DFT results

Pt₂Co₅Mn [I4/mmm, tetragonal] by DFT (r2SCAN) -> lowest Γ-point phonon frequency excluding acoustic modes (imaginary reported as negative) 79.98 1/cm
Ti₃Te₂ [I4/mmm, tetragonal] by optPBE-vdW -> compression modulus 42 GPa
Li₈SF₆ [R-3, rhombohedral] by r2SCAN+D4 -> effective mass of electrons 0.67 m0
PdCs₂Br₄ [I4/mmm, tetragonal], on the lattice of Rb2PdBr4 by DFT (r2SCAN) -> ε_∞ (isotropic average) 3.055, long-wavelength index of refraction (isotropic average) 1.748
Ni₂Al₃ [Cmmm, orthorhombic] by rev-vdW-DF2 -> electronic DOS in a window of about ±0.2 eV centered on the Fermi energy 0.381 states/eV per atom
Tl₂PdF₆ [Fm-3m, cubic] by TASK -> theoretical minimum direct energy gap 2.178 eV
Al2MoVN4 [P3m1] by DFT (r2SCAN) -> formation energy -0.91 eV/atom
CuAuCs₄As₂ [C2/m, monoclinic], -1.5% uniaxial strain along [100] by HISS -> theoretical minimum direct energy gap 1.907 eV
VTi₃CN₃ [R3m, rhombohedral] by DFT (PBEsol) -> C33 552.4 GPa, C44 228.3 GPa, Poisson's ratio (Voigt–Reuss–Hill average) 0.219, polycrystalline longitudinal elastic wave velocity v_l 10.18 km/s, polycrystalline transverse sound velocity 6.106 km/s, Debye characteristic temperature from elastic data 960.4 K
AgTeO₃ [P2₁/m, monoclinic] by DFT (PBEsol) (remark: without LO-TO splitting) -> highest-frequency Γ mode without LO–TO splitting 714 1/cm
AuCuY₂ [Fm-3m, cubic] by DFT (PBEsol) -> a-axis lattice constant 6.990 Å, ρ 8.524 g cm⁻³, mean distance to the closest neighbouring atom 3.027 Å
AlZr₂Hf [I4/mmm, tetragonal] by HISS+SOC -> electronic DOS in a window of about ±0.2 eV centered on the Fermi energy 0.655 states/eV per atom, Fermi-surface average of v_F 3.985 10⁵ m/s
YAg2Zn2 [I4/mmm] by DFT (r2SCAN) (remark: without LO-TO splitting) -> highest-frequency Γ mode without LO–TO splitting 230 1/cm
Cd₃PClI₂ [Pm, monoclinic] by hybrid DFT (HSE06) -> theoretical minimum direct energy gap 2.111 eV
Lu₂YF₃Br₆ [C2/m, monoclinic], +1% uniaxial strain along [001] by CAM-B3LYP+SOC -> theoretical minimum direct energy gap 8.068 eV
Al₃Cr₈C [P422, tetragonal] by BEEF-vdW -> electronic DOS in a window of about ±0.4 eV centered on the Fermi energy 0.989 states/eV per atom